Simulation summary

CmCdO₂ in P4/mmm | PBEsol+U (remark: doubtful: the cell and its end members may not have kept one structure) | CmO–CdO mixing enthalpy (both reference phases in space group Fm-3m): -51.18 meV atom⁻¹